{"compound": "SrScSb", "space_group": "I4/mmm", "system": "face: (0 0 1)", "method": "r2SCAN+rVV10, with faces that a learned potential relaxed and DFT didn't", "5 nm particle formation energy from slabs optimized with a machine learning potential rather than DFT [eV per atom]": -0.812}
{"compound": "La3Ni4I", "space_group": "P-6m2", "method": "r2SCAN+rVV10, with faces that a learned potential relaxed and DFT didn't", "5 nm particle formation energy from slabs optimized with a machine learning potential rather than DFT [eV per atom]": -0.394}
{"compound": "BaScSb", "space_group": "No. 139", "system": "face: (0 0 1)", "method": "PBE, with faces that a learned potential relaxed and DFT didn't", "5 nm particle formation energy from slabs optimized with a machine learning potential rather than DFT [eV per atom]": -0.643}
{"compound": "VAlB", "space_group": "No. 63", "system": "face: (0 1 0)", "method": "r2SCAN, with faces that a learned potential relaxed and DFT didn't", "5 nm particle formation energy from slabs optimized with a machine learning potential rather than DFT [eV per atom]": -0.374}
{"compound": "Li2SiS3", "space_group": "No. 36", "method": "r2SCAN, with faces that a learned potential relaxed and DFT didn't", "5 nm particle formation energy from slabs optimized with a machine learning potential rather than DFT [eV per atom]": -1.124}
{"compound": "delafossite LaCuO2", "space_group": "No. 166", "method": "r2SCAN, with faces that a learned potential relaxed and DFT didn't", "5 nm particle formation energy from slabs optimized with a machine learning potential rather than DFT [eV per atom]": -2.368}
{"compound": "Eu3O4Br", "space_group": "No. 123", "method": "r2SCAN, with faces that a learned potential relaxed and DFT didn't", "5 nm particle formation energy from slabs optimized with a machine learning potential rather than DFT [eV per atom]": -2.801}
{"compound": "TmBO3", "space_group": "Cmcm", "method": "r2SCAN, with faces that a learned potential relaxed and DFT didn't", "5 nm particle formation energy from slabs optimized with a machine learning potential rather than DFT [eV per atom]": -3.334}
{"compound": "CaBe2P2", "space_group": "No. 164", "method": "r2SCAN, with faces that a learned potential relaxed and DFT didn't", "5 nm particle formation energy from slabs optimized with a machine learning potential rather than DFT [eV per atom]": -0.763}
{"compound": "NdAl3C3", "space_group": "No. 194", "method": "r2SCAN, with faces that a learned potential relaxed and DFT didn't", "5 nm particle formation energy from slabs optimized with a machine learning potential rather than DFT [eV per atom]": -0.086}
{"compound": "bismuth copper oxyselenide", "space_group": "No. 129", "method": "r2SCAN, with faces that a learned potential relaxed and DFT didn't", "5 nm particle formation energy from slabs optimized with a machine learning potential rather than DFT [eV per atom]": -0.627}
{"compound": "PrPO4", "space_group": "P21/c", "method": "r2SCAN, with faces that a learned potential relaxed and DFT didn't", "5 nm particle formation energy from slabs optimized with a machine learning potential rather than DFT [eV per atom]": -3.143}
{"compound": "rutile iron(II) fluoride", "method": "r2SCAN, with faces that a learned potential relaxed and DFT didn't", "5 nm particle formation energy from slabs optimized with a machine learning potential rather than DFT [eV per atom]": -2.300}
{"compound": "Gd3O4I", "space_group": "No. 166", "method": "BEEF-vdW, with faces that a learned potential relaxed and DFT didn't", "5 nm particle formation energy from slabs optimized with a machine learning potential rather than DFT [eV per atom]": -3.027}
{"compound": "Eu2NH2", "space_group": "No. 164", "system": "face: (0 0 1)", "method": "r2SCAN, with faces that a learned potential relaxed and DFT didn't", "5 nm particle formation energy from slabs optimized with a machine learning potential rather than DFT [eV per atom]": -0.771}
{"compound": "RhSn2", "space_group": "Cmce", "method": "r2SCAN, with faces that a learned potential relaxed and DFT didn't", "5 nm particle formation energy from slabs optimized with a machine learning potential rather than DFT [eV per atom]": -0.203}
{"compound": "CaGaC3", "space_group": "P6/mmm", "method": "r2SCAN, with faces that a learned potential relaxed and DFT didn't", "5 nm particle formation energy from slabs optimized with a machine learning potential rather than DFT [eV per atom]": -0.128}
{"compound": "PrCoSi", "space_group": "No. 129", "method": "r2SCAN, with faces that a learned potential relaxed and DFT didn't", "5 nm particle formation energy from slabs optimized with a machine learning potential rather than DFT [eV per atom]": -0.420}
{"compound": "europium(III) fluoride", "space_group": "No. 194", "method": "r2SCAN, with faces that a learned potential relaxed and DFT didn't", "5 nm particle formation energy from slabs optimized with a machine learning potential rather than DFT [eV per atom]": -3.889}
{"compound": "Sr2H3I", "space_group": "No. 164", "system": "face: (0 0 1)", "method": "r2SCAN, with faces that a learned potential relaxed and DFT didn't", "5 nm particle formation energy from slabs optimized with a machine learning potential rather than DFT [eV per atom]": -0.937}
{"compound": "Ba2ZnF6", "space_group": "No. 139", "method": "r2SCAN, with faces that a learned potential relaxed and DFT didn't", "5 nm particle formation energy from slabs optimized with a machine learning potential rather than DFT [eV per atom]": -3.599}
{"compound": "SrSiF6", "space_group": "R-3m", "method": "r2SCAN, with faces that a learned potential relaxed and DFT didn't", "5 nm particle formation energy from slabs optimized with a machine learning potential rather than DFT [eV per atom]": -3.765}